Simulation summary

## Ag2ZnSiS4 [No. 82]
the study of doping limits (r2SCAN, against HSE06's band edges) results
n-type doping limit below the conduction band minimum: 1.189 eV
E_pin(p-type) − E_VBM: 0.24 eV

## PrEuRuH6 [No. 216]
DFT (r2SCAN) results
volume per atom: 11 A^3/atom

## NdRh2P2 [No. 129], (112) facet
DFT (r2SCAN) results
workfunction: 4.1 eV

## Hg2InBr [Cmcm]
r2SCAN+rVV10 results
magnetization M: 0.0 μB per atom